Calculated properties

We ran DFT-LDA on KBC4N4 (I41/a) and found that its calculated largest spacing between adjacent energy levels near the Fermi level is 6.186 eV and its calculated HOMO-LUMO energy gap ΔEHL is 6.186 eV.
When a neutral vacant N site (next to 1 Si) in HfGe4SiN8 (R3m) (28-atom cell) is calculated with r2SCAN meta-GGA, the calculated largest spacing between adjacent energy levels near the Fermi level is 0.318 eV and the calculated HOMO-LUMO energy gap ΔEHL is 0.000 eV.
In experiments on undoped MgSiN2 (Pna21), the band gap is 5.6 eV (X-ray emission and absorption). We ran vdW-DF-cx on a Cl-on-N substitution (site 2 of 2) in β-NaFeO2-type MgSiN2 (1 in 16) and found that its calculated largest spacing between adjacent energy levels near the Fermi level is 2.503 eV and its calculated HOMO-LUMO energy gap ΔEHL is 1.211 eV.
Measurements on undoped BeO (P63mc) find a band gap of 10.6 eV. We ran HSE12 on a Ge-on-O substitution in bromellite (BeO) (1 in 24) and found that its calculated largest spacing between adjacent energy levels near the Fermi level is 3.883 eV, its calculated HOMO-LUMO energy gap ΔEHL is 2.257 eV, its total spin magnetic moment of the cell is 2 μ_B and its maximum site-projected spin moment is 0.783 μ_B.
When S substituting for O (site 1 of 2) in CaZn2TeO6 (R3) (1 in 24) is calculated with HSE06 hybrid DFT, the calculated largest spacing between adjacent energy levels near the Fermi level is 3.352 eV and the calculated HOMO-LUMO energy gap ΔEHL is 3.352 eV.
When a neutral vacant Li site in Li2MnF5 (C2/c) (32-atom cell) is calculated with DD-r2SCANH, the calculated largest spacing between adjacent energy levels near the Fermi level is 6.295 eV, the calculated HOMO-LUMO energy gap ΔEHL is 6.295 eV, the total spin magnetic moment of the cell is 1 μ_B and the maximum site-projected spin moment is 3.811 μ_B.
We ran HLE16 on a Sb-on-Po substitution in Fr5CuO2Po (P4/mmm) (1 in 4) and found that its calculated largest spacing between adjacent energy levels near the Fermi level is 1.535 eV and its calculated HOMO-LUMO energy gap ΔEHL is 0.000 eV.
We ran GW (G0W0@r2SCAN) on Cd5S4Se (R-3m) and found that its calculated largest spacing between adjacent energy levels near the Fermi level is 0.668 eV and its calculated HOMO-LUMO energy gap ΔEHL is 0.668 eV.
Measurements on undoped SrSnO3 (Pnma) find a band gap of 4.0 eV (approximate value). When a S-on-O substitution (3-fold site) in SrSnO3 (Imma) (4.17% S) is calculated with HSE06 hybrid DFT, the calculated largest spacing between adjacent energy levels near the Fermi level is 2.959 eV and the calculated HOMO-LUMO energy gap ΔEHL is 2.959 eV.
We ran HSE06 hybrid DFT on an As-on-Sb substitution (site 3 of 5) in InGaAl3Sb5 (R3m) (1 in 20) and found that its calculated largest spacing between adjacent energy levels near the Fermi level is 0.795 eV and its calculated HOMO-LUMO energy gap ΔEHL is 0.795 eV.
We ran r2SCAN meta-GGA on the neutral Cu interstitial in BaCrSeO6 (C2) (27-atom cell) (remark: doubtful) and found that its calculated largest spacing between adjacent energy levels near the Fermi level is 0.423 eV and its calculated HOMO-LUMO energy gap ΔEHL is 0.361 eV.
When a neutral O vacancy (site 6 of 9) in La2Y2Sc2O9 (Cm) (30-atom cell) is calculated with MVS, the calculated largest spacing between adjacent energy levels near the Fermi level is 2.888 eV and the calculated HOMO-LUMO energy gap ΔEHL is 1.272 eV.
We ran PBEsol+D3 on a neutral vacant As site in B2AsP (P-4m2) (32-atom cell) (remark: doubtful: the moment doesn't fit the electron count, so bands are partly filled on this k-mesh) and found that its calculated largest spacing between adjacent energy levels near the Fermi level is 0.653 eV and its calculated HOMO-LUMO energy gap ΔEHL is 0.000 eV.
When MgCd5S6 (P3m1) is calculated with HSE06 hybrid DFT, the calculated largest spacing between adjacent energy levels near the Fermi level is 2.383 eV and the calculated HOMO-LUMO energy gap ΔEHL is 2.383 eV.
Experimentally, undoped CuAlTe2 (I-42d) has a band gap of 2.06 eV. When Ag substituting for Al in CuAlTe2 (I-42d) (10% Ag) is calculated with vdW-DF-C09, the calculated largest spacing between adjacent energy levels near the Fermi level is 1.241 eV and the calculated HOMO-LUMO energy gap ΔEHL is 0.000 eV.
We ran HSE06 hybrid DFT on a neutral Sr interstitial in SrSn2Se3 (P-3m1) (24-atom cell) and found that its calculated largest spacing between adjacent energy levels near the Fermi level is 0.944 eV and its calculated HOMO-LUMO energy gap ΔEHL is 0.944 eV.
When a neutral vacant Sb site (4-fold site) in Nb4Co5Sb5 (I-4) (28-atom cell) is calculated with r2SCAN+rVV10, the calculated largest spacing between adjacent energy levels near the Fermi level is 0.316 eV and the calculated HOMO-LUMO energy gap ΔEHL is 0.000 eV.
When a Si-on-P substitution in PNO (P32) (1 in 18) is calculated with r2SCAN meta-GGA, the calculated largest spacing between adjacent energy levels near the Fermi level is 5.581 eV and the calculated HOMO-LUMO energy gap ΔEHL is 0.472 eV.
We ran DFT (PBEsol) on a Sn-on-Mg substitution in calcium titanate-type MgAl2O4 (1 in 6) (remark: doubtful) and found that its calculated largest spacing between adjacent energy levels near the Fermi level is 2.538 eV.
We ran BLYP on a Cl-on-O substitution in Sr4IrO6 (R-3c) (8.33% Cl) and found that its calculated largest spacing between adjacent energy levels near the Fermi level is 1.797 eV and its calculated HOMO-LUMO energy gap ΔEHL is 0.000 eV.
When a neutral vacant S site (site 4 of 6) in Cd5ZnS6 (Pm) (24-atom cell) is calculated with HSE06 hybrid DFT, the calculated largest spacing between adjacent energy levels near the Fermi level is 1.919 eV and the calculated HOMO-LUMO energy gap ΔEHL is 1.919 eV.
In experiments on undoped GaS (P63/mmc), the band gap is 2.5 eV. We ran B3PW91 on Zr substituting for Ga in β-GaS (P63/mmc) (1 in 16) and found that its calculated largest spacing between adjacent energy levels near the Fermi level is 1.446 eV, its calculated HOMO-LUMO energy gap ΔEHL is 0.000 eV, its total spin magnetic moment of the cell is 1 μ_B and its maximum site-projected spin moment is 0.519 μ_B.
When Cu substituting for Mg (site 2 of 2) in Mg3Zn5O8 (Fmm2) (1 in 6) is calculated with HSE06+D3(BJ), the calculated largest spacing between adjacent energy levels near the Fermi level is 3.004 eV, the calculated HOMO-LUMO energy gap ΔEHL is 3.004 eV, the total spin magnetic moment of the cell is 1 μ_B and the maximum site-projected spin moment is 0.735 μ_B.
In experiments on undoped ScCuO2 (phase not stated), the optical gap is 3.3 eV. We ran PBEsol+U on Au substituting for Sc in 2H-ScCuO2 (P63/mmc) (1 in 8) (remark: doubtful: the moment doesn't fit the electron count, so bands are partly filled on this k-mesh) and found that its calculated largest spacing between adjacent energy levels near the Fermi level is 1.269 eV and its calculated HOMO-LUMO energy gap ΔEHL is 0.000 eV.